First-principles data

ordered CuIn0.5Ga0.5O2 in P-3m1, trigonal, +2.4% biaxial strain in (0001), no Poisson relaxation by DFT (PBE) => mean distance to the nearest neighbour 1.945 Å, shortest distance from O to its first shell of neighbours 1.874 Å, longest distance from O to its first shell of neighbours 2.115 Å
Hf4AlN3 in P63/mmc, +1% biaxial strain in the (0001) plane, other dimensions held by DFT (PBEsol) => mean distance to the nearest neighbour 2.326 Å, shortest distance from Hf to its first shell of neighbours 2.225 Å, longest distance from Hf to its first shell of neighbours 2.280 Å
stannite-type Cu2ZnSnSe4, using the Cu2CdSnSe4 cell parameters by DFT (PBEsol) => mean distance to the nearest neighbour 2.468 Å, mean distance from the Zn site to its 4 nearest neighbours 2.516 Å
Sr2CaHf2O7 in I4mm, tetragonal, using the Sr2CaTi2O7 cell parameters by DFT (PBE) => mean distance to the nearest neighbour 2.092 Å, mean distance from the Hf site to its 6 nearest neighbours 1.990 Å
ordered Ge1.5Si1.5N4 in R3, rhombohedral, +2.4% biaxial strain in (10-10), no Poisson relaxation by DFT (PBE) => mean distance to the nearest neighbour 1.797 Å, shortest distance from Ge to its first shell of neighbours 1.840 Å, longest distance from Ge to its first shell of neighbours 1.916 Å
MoReS4, 2D sheet, under an in-plane biaxial strain of +2.4% by DFT (PBE) => mean distance to the nearest neighbour 2.396 Å, height between the outermost atoms 3.137 Å, shortest distance from Mo to its first shell of neighbours 2.407 Å, longest distance from Mo to its first shell of neighbours 2.475 Å
YNiBi in F-43m, cubic, using the YPdBi cell parameters by DFT (PBE) => mean distance to the nearest neighbour 2.912 Å, mean distance from the Ni site to its 8 nearest neighbours 2.912 Å
PbSi3C3Sn in P3m1, -1.5% uniaxial strain along [11-20] by rev-vdW-DF2 => mean distance to the nearest neighbour 2.062 Å, shortest distance from C to its first shell of neighbours 1.904 Å, longest distance from C to its first shell of neighbours 2.202 Å
ordered GeSe0.25S1.75, 2D sheet, using the Sn4SeS7 cell parameters by DFT (PBEsol) => mean distance to the nearest neighbour 2.485 Å, height between the outermost atoms 2.795 Å, mean distance from the Ge site to its 6 nearest neighbours 2.499 Å
GaTe, 2D sheet, uniaxial ΔL/L_0 = +1.5% along the in-plane direction orthogonal to a shortest lattice vector by DFT (PBE) => mean distance to the nearest neighbour 2.590 Å, height between the outermost atoms 4.998 Å, shortest distance from Ga to its first shell of neighbours 2.471 Å, longest distance from Ga to its first shell of neighbours 2.720 Å, transverse strain in the plane -0.306 %
Y2WO6 in Aea2, orthorhombic, using the Bi2WO6 cell parameters by DFT (PBEsol) => mean distance to the nearest neighbour 2.008 Å, mean distance from the Y site to its 6 nearest neighbours 2.302 Å
NbS2, 2D sheet, using the NbSe2 cell parameters by DFT (r2SCAN) => mean distance to the nearest neighbour 2.514 Å, height between the outermost atoms 3.023 Å, mean distance from the S site to its 3 nearest neighbours 2.514 Å
In2AlAsSb2 in P3m1, trigonal, using the Ga2AlAsSb2 cell parameters by DFT (PBEsol) => mean distance to the nearest neighbour 2.562 Å, mean distance from the In site to its 4 nearest neighbours 2.642 Å
CaBrCl in P2/m, monoclinic, +2.4% biaxial strain in (001), no Poisson relaxation by DFT (PBEsol) => mean distance to the nearest neighbour 2.811 Å, shortest distance from Br to its first shell of neighbours 2.897 Å, longest distance from Br to its first shell of neighbours 2.943 Å
LiMnPO4 in I-4, on the lattice of LiCoPO4 by DFT (PBEsol) => mean distance to the nearest neighbour 1.670 Å, mean distance from the Mn site to its 4 nearest neighbours 2.020 Å
GeSi2O6 in C2, monoclinic, +3% biaxial strain in (001), no Poisson relaxation by DFT (PBEsol) => mean distance to the nearest neighbour 1.651 Å, shortest distance from O to its first shell of neighbours 1.634 Å
ordered Hf0.125Zr0.5Ti0.375Si in Pm, monoclinic, +1.5% biaxial strain in (001), no Poisson relaxation by DFT (PBE) => mean distance to the nearest neighbour 2.583 Å, shortest distance from Ti to its first shell of neighbours 2.610 Å, longest distance from Ti to its first shell of neighbours 2.838 Å
ordered Zn0.5Hg0.5Se0.5Te0.5 in Pmm2, orthorhombic, +4.5% biaxial strain in (001), no Poisson relaxation by DFT (PBE) => mean distance to the nearest neighbour 2.706 Å, shortest distance from Te to its first shell of neighbours 2.750 Å, longest distance from Te to its first shell of neighbours 2.908 Å
ordered Mg0.25Cd0.25Zn0.5S in P3m1, trigonal, +1.5% uniaxial deformation along [11-20], cell otherwise fixed by DFT (PBE) => mean distance to the nearest neighbour 2.405 Å, shortest distance from Zn to its first shell of neighbours 2.353 Å, longest distance from Zn to its first shell of neighbours 2.427 Å
AlSiGeNbO8 in I-4m2, tetragonal, using the ScSiGeNbO8 cell parameters by DFT (r2SCAN) => mean distance to the nearest neighbour 1.761 Å, mean distance from the Al site to its 8 nearest neighbours 2.162 Å
α-Si3N4, -1.5% biaxial strain in (11-20), no Poisson relaxation by DFT (PBEsol) => mean distance to the nearest neighbour 1.716 Å, shortest distance from Si to its first shell of neighbours 1.707 Å, longest distance from Si to its first shell of neighbours 1.737 Å
ordered AlP0.5As0.5 in R3m, rhombohedral, +2% biaxial strain in (0001), no Poisson relaxation by DFT (PBEsol) => mean distance to the nearest neighbour 2.419 Å, shortest distance from Al to its first shell of neighbours 2.387 Å, longest distance from Al to its first shell of neighbours 2.475 Å
NaMgAs in P4/nmm, tetragonal, +1.5% uniaxial deformation along [001], cell otherwise fixed by DFT (PBE) => mean distance to the nearest neighbour 2.823 Å, shortest distance from Na to its first shell of neighbours 3.042 Å, longest distance from Na to its first shell of neighbours 3.683 Å
Zr2AlN3 in C2/m, monoclinic, using the Zr2VN3 cell parameters by DFT (PBEsol) => mean distance to the nearest neighbour 2.112 Å, mean distance from the Al site to its 6 nearest neighbours 2.154 Å